Computed values

## F-43m SiGe host with aluminum incorporated at 1.56% of the germanium lattice positions (3.7×10²⁰ cm⁻³), ordered alloy, periodic dopants in charge state q = 0, undoped lattice parameters from r2SCAN, w/o SOC
TASK on r²SCAN geometries results
remark: not checked against measurements
calculated Eg (undoped host): 1.105 eV

## a-SiC:H with 42 at.% H (modeled as Si40C44H60), one CH4 molecule, at one cell's bottleneck, in a ring of 9 Si and 9 C atoms, centred 1.53 Å from the nearest atom of the undisturbed glass, closest contact H to H 1.67 Å, at the transition state
r²SCAN+rVV10 results
remark: the glass is a bond-switching model
7th highest guest harmonic frequency in the frozen-host approximation: 1360 cm⁻¹
8th highest guest harmonic frequency in the frozen-host approximation: 1340 cm⁻¹
9th highest guest harmonic frequency in the frozen-host approximation: 1300 cm⁻¹
10th highest guest harmonic frequency in the frozen-host approximation: 610 cm⁻¹
11th highest guest harmonic frequency in the frozen-host approximation: 490 cm⁻¹
12th highest guest harmonic frequency in the frozen-host approximation: 400 cm⁻¹

## Ga in place of one Ti atom 4.0 Å below the Al-terminated Al3Ti(110) surface
BEEF-vdW on rescaled rev-vdW-DF2 geometries results
remark: the same calculation in rev-vdW-DF2 missed its lab check on pure metals
formation energy of substitutional Ga at the Ti site relative to GaH3(g) − 3/2 H2(g) and Ti(s): 0.49 eV

## Pt(MeCp)Me3 adsorbed on bare W(110), molecular adsorption, coverage 0.88 nm⁻²
r²SCAN+rVV10 results
remark: this method missed its lab check; partly dissociated, with a bond stretched by over 18%; at best metastable, as a reacted form is lower in r2SCAN+rVV10
adsorbate binding energy Eb (more negative = stronger binding): -2.78 eV

## HfSiO4 [I41/amd], N on O's site next to a vacancy of O, charge 0, spin 1/2, about Cs symmetry, nucleus: O with 1 Si at 1.64 Å and 2 Hf at 2.11 to 2.24 Å, 1.64 Å from the atom with the most spin, mean of 2 alike
r²SCAN on HSE06 geometries results
remark: this charge is never the stable one
¹⁷O quadrupolar coupling constant CQ: -2.69 MHz
spin density integrated over the atom's Voronoi cell: 0.043 electrons

## Si0.5Ge0.5(100)-2×1 with one H saturating the dangling bond of each dimer atom, etch step (*Ge)(*Si)Si(OH)2 + H2O(g) → (*Si)Si(OH)3 + *GeH (H2O breaking the Si-Ge back bond; once the site has reacted with 1 H2O), at the Si that starts bonded to O at 1.64, O at 1.65, Si at 2.36 and Ge at 2.40 Å, whose 2.40 Å bond breaks, 1.22 nm² cell
r²SCAN+rVV10 results
remark: its k-points omit Γ, so the gap may be too wide; one random arrangement of the alloy
energy of the highest occupied state of the initial slab, referenced to vacuum: -4.97 eV
E_LUMO (slab, before reaction, vs. vacuum): -3.26 eV

## nitrogen incorporated in place of oxygen in an amorphous In-Ga-O network (In-to-Ga ratio of 1 to 2), on a threefold-coordinated O site with Ga (1.84, 1.88 Å) and In (2.17 Å) neighbors in the pristine host
HISS results
remark: a learned potential made the glass; not checked against measurements, and a related check on crystals missed; one site in one model
ΔE for filling V_O with ½N2 (q = 0 → -1, EF = E_CBM, negative if favorable): -1.08 eV
ΔE for filling V_O with ½N2 (q = +2 → -1, EF = E_CBM, negative if favorable): -0.19 eV

## amorphous InGaZnO4 with 6.9 OH per nm², O atom (bonded to C, and to Ga of the surface) of intact adsorbed HCOOH, coverage 0.86 per nm²
HSE06 ΔSCF on r²SCAN+rVV10 geometries results
remark: its lab check passed, but had no case like this; one small patch, and a learned potential made the glass; the surface is metastable, as it has a lower form
BE(O 1s) relative to E_vac of the surface prior to adsorption (single-line experimental calibration): 537.39 eV
ΔBE(O 1s) vs. the substrate peak: 2.85 eV